Simulation summary

Crystal & Symmetry & System & Theory & Remark & Result & experimental value \\
\hline
FeGa3 & P42/mnm & -1.5% uniaxial strain along [100] & DFT-PBEsol & - & hole conductivity effective mass (directional harmonic mean) 1.544 m_e; E_strain 1.864 meV atom⁻¹; tension-positive uniaxial stress -2.513 GPa & - \\
Bi2Si3O9 & #176 & uniaxial strain ∥ [1-100]: -1.2% & DFT-r2SCAN & - & hole conductivity effective mass (directional harmonic mean) 1.931 m_e; E_strain 0.929 meV atom⁻¹; tension-positive uniaxial stress -1.599 GPa & - \\
W2MoS5Te & #156 & - & rVV10 & doubtful: the gap is so narrow that the bands may be inverted & hole conductivity effective mass (directional harmonic mean) 1.003 m_e & - \\
Zn2AlPN4 & #82 & - & DFT-r2SCAN & - & hole conductivity effective mass (directional harmonic mean) 1.159 m_e & - \\
C14H14Cl2N2OZn & P-1 & at 1 GPa & rVV10 & doubtful: the cell isn't fully relaxed & hole conductivity effective mass (directional harmonic mean) 1.838 m_e & - \\
As2SeOBr2 & #6 & - & r2SCAN+rVV10 & - & hole conductivity effective mass (directional harmonic mean) 1.155 m_e & - \\
Mg5SSeTe3 & #160 & - & DFT-PBEsol & - & hole conductivity effective mass (directional harmonic mean) 0.455 m_e & - \\
Hf2TiSiO8 & #35 & -3% biaxial strain parallel to (001) & GLLB-SC & - & hole conductivity effective mass (directional harmonic mean) 2.391 m_e & - \\
COSe & #160 & +1.5% biaxial strain parallel to (10-10) & HSE06+D3 & doubtful & hole conductivity effective mass (directional harmonic mean) 2.777 m_e & - \\
carborundum & #156 & [11-20]–[0001] shear strain: +2.25% & DFT-PBEsol & - & hole conductivity effective mass (directional harmonic mean) 0.603 m_e; median photon energy of the optical transitions 7.176 eV; E_strain 2.588 meV atom⁻¹; shear stress 3.560 GPa & unstrained SiC (4H, P63mc): hole mass 1 m_e (300 K) \\
In6Se5S & #156 & - & rev-vdW-DF2 & doubtful: the gap is so narrow that the bands may be inverted & hole conductivity effective mass (directional harmonic mean) 0.091 m_e & - \\
CaLa2PbO6 & #148 & - & DFT-PBEsol & - & hole conductivity effective mass (directional harmonic mean) 1.261 m_e; Hill shear modulus 46.06 GPa; E_VRH 117.2 GPa; C11 192.5 GPa; C12 87.45 GPa & - \\